Calculated properties

oxygen interstitial near the interface between orthorhombic HfO2(100) and amorphous SiO2, a-SiO2, 0.5 Å from interface 1, neighbours 1 Hf + 1 O at q = +1, 1 Hf + 1 Si at q = -2 / DFT-HSE06 (remark: one site in one model; this method missed its lab check) / isotropic O-17 hyperfine coupling of the atom with the most spin (charge state +1): -49.6 MHz
Ru(0001), with a quarter layer of O in hcp hollows (2×2), surface Ru atom (bonded to 9 Ru, and to Cl and Si of the adsorbate; 1.2 Å below the adsorbate-free surface's top heavy atom) beside the adsorbed product of the step Si2Cl6 → SiCl3* + SiCl3* (SiCl3 = trichlorosilyl), coverage 0.99 per nm² / r²SCAN+rVV10 (remark: the product may have lower forms) / shortest bond length Ru-Ru: 2.57 Å / longest bond length Ru-Ru: 2.78 Å / bond length Ru-Cl (to the adsorbate): 2.67 Å / bond length Ru-Si (to the adsorbate): 2.95 Å
anion-substituted WZ ZnO ([Se] = 8.33% of anions), homogeneous ferroelectric switching via the layered hexagonal (h-BN-like) state, Zn48O44Se4 supercell, zero external stress / r²SCAN+rVV10 (remark: this method missed its lab check; real films switch at far lower fields) / intrinsic coercive field from the path's steepest slope (forward): 24.3 MV/cm / intrinsic coercive field from the path's steepest slope (backward): 24.3 MV/cm
MgO (Fm-3m), Ti on Mg's site next to interstitial H, charge -1, spin 1, about C3v symmetry, nucleus: O with 5 Mg at 1.95 to 2.25 Å, 1 H at 2.10 Å and 1 Ti at 2.24 Å, 2.24 Å from the atom with the most spin, mean of 3 alike / r²SCAN on HSE06 geometries (remark: in a test radical the isotropic part was over 25% off the all-electron value) / isotropic ¹⁷O hyperfine coupling a: -1.94 MHz / axial ¹⁷O hyperfine coupling b (A∥ = a + 2b): 1.67 MHz
amorphous InGaZnO_x (In/Ga/Zn molar ratio 2/1/3), In atom (bonded to 5 O; to 6 O without the defect; 2.56 Å from the defect) at an O vacancy (charge 0; the missing O was bonded to 2 In and 1 Zn; nearest metals In at 2.0 Å, Zn at 2.3 Å, In at 2.6 Å, Zn at 2.6 Å and In at 3.0 Å) / HSE06 on r²SCAN geometries (remark: such values missed their lab check, which had only other elements; a learned potential made the glass; it may ionize in a larger cell) / quadrupole coupling C_Q of ¹¹⁵In: 284 MHz
Zn adatom on Pd(111) / DFT-PBEsol (remark: the same calculation in r2SCAN+rVV10 missed its lab check on metal adatoms) / adsorption energy from the free atom (negative if bound): -2.216 eV
amorphous Ga-Zn oxide (Ga:Zn = 1:5), O atom (neighbours Zn at 1.93 Å (which has 4 O), Zn at 1.97 Å (4 O), Zn at 1.99 Å (4 O), Zn at 2.02 Å (5 O)), defect-free, quenched sample 7, rearranged to a lower form, 1 eV broadening, energy scale calibrated to ZnO's measured peak / LAK with a full core hole on r²SCAN geometries (remark: not checked against measurements; a learned potential made the glass) / peak cross-section of the O K-edge absorption (1st of 4 peaks): 0.91 Mb / peak cross-section of the O K-edge absorption (2nd of 4 peaks): 0.95 Mb / peak cross-section of the O K-edge absorption (3rd of 4 peaks): 0.43 Mb / peak cross-section of the O K-edge absorption (4th of 4 peaks): 0.40 Mb
amorphous In-Ga mixed oxide with a molar In-to-Ga ratio of 1:5, O atom (bonded to 2 In and 2 Ga; 2.70 Å from the defect) at an O vacancy (charge 0; the missing O was bonded to 3 Ga; nearest metals Ga at 1.5 Å, Ga at 2.0 Å, Ga at 2.1 Å, In at 3.5 Å and Ga at 3.7 Å) / DFT-r2SCAN (remark: such values missed their lab check; a learned potential made the glass) / quadrupole coupling C_Q of ¹⁷O: -4.32 MHz / field-gradient asymmetry η: 0.51